First-principles data

When SnSiO₄ in I4₁md is calculated with PBEsol, the bulk modulus is 216 GPa.
We ran rVV10 on Sc₂Ge₂Se₃S₂ in P3̄m1 and found that its bulk modulus is 44 GPa.
When Si₃Ge in P4̄m2 is calculated with Tersoff (force field), the bulk modulus is 92 GPa.
When Ga3AlSbPAs2 in Pm is calculated with PET-OMat-S (machine-learned potential), the bulk modulus is 60 GPa.
When AgAuNb₂Sc₂ in Cm is calculated with PBE, the bulk modulus is 110 GPa.
We ran PBEsol on LiNbS3 in R-3 and found that its bulk modulus is 42 GPa.
When InGaN2 in Cm is calculated with GFN1-xTB (tight binding), the bulk modulus is 87 GPa.
We ran PBE+D3(BJ) on SeS₅ in C2 and found that its bulk modulus is 17 GPa.
We ran EAM (force field) on CoNiAl in P3m1 and found that its bulk modulus is 186 GPa.
We ran SevenNet-0 (machine-learned potential) on GaAlIn₂O₆ in R3 and found that its bulk modulus is 176 GPa.
When AlGaIn₂Sb₄ in P4̄m2 is calculated with PBEsol, the bulk modulus is 46 GPa.
We ran PET-MAD-S 1.6 (machine-learned potential) on Ta2WMo2 in C2/m and found that its bulk modulus is 184 GPa.
When Hf₅C₂N₃ in R3̄m is calculated with PBE, the bulk modulus is 256 GPa.
We ran MEAM (force field) on Pd₂Co₃ in C2/m and found that its bulk modulus is 279 GPa.
When Ga₇As₃PSb₃ in P1 is calculated with PBE, the bulk modulus is 52 GPa.
We ran PBE on Cu₂LiNaO₄ in P1̄ and found that its bulk modulus is 69 GPa.
When TiHfN₂ in P6̄m2 is calculated with PET-OMAD-S (machine-learned potential), the bulk modulus is 243 GPa.
When W2Se3Te in Pmc21 is calculated with PBE+D3(BJ), the bulk modulus is 54 GPa.
We ran PBE on Te₅Se in P2 and found that its bulk modulus is 19 GPa.
We ran rev-vdW-DF2 on rock-salt PbTe in Fm3̄m and found that its bulk modulus is 40 GPa. Experiment gives PbTe (Fm-3m) a bulk modulus of 39.8 GPa.
We ran PBE on GaIn₂Sb₃ in I4̄m2 and found that its bulk modulus is 39 GPa.
When NbZrHfTiO₈ in Pmmm is calculated with MACE-MPA-0 (machine-learned potential), the bulk modulus is 205 GPa.
When Nb₃AsP₂ in Imm2 is calculated with PET-OMat-S (machine-learned potential), the bulk modulus is 175 GPa.
We ran PBEsol on Li2CdSiO4 in Pmn21 and found that its bulk modulus is 86 GPa.
When PbBaO₃ in Imma is calculated with PBEsol, the bulk modulus is 113 GPa.
We ran r2SCAN on CdZn₃Te₂Se₂ in Fmm2 and found that its bulk modulus is 53 GPa.
When Hf₂CN in P4/mmm is calculated with WC, the bulk modulus is 275 GPa.
When Al₂NP in P3m1 is calculated with PET-OMAD-S (machine-learned potential), the bulk modulus is 111 GPa.
We ran PBE on InAlAsBi in R3m and found that its bulk modulus is 43 GPa.
When Ge₄SeS₃ in R3m is calculated with rev-vdW-DF2, the bulk modulus is 42 GPa.
When Hf3Se5S in P31m is calculated with PBE+D3(BJ), the bulk modulus is 36 GPa.
When GaAlInYO₆ in R3 is calculated with PBEsol, the bulk modulus is 163 GPa.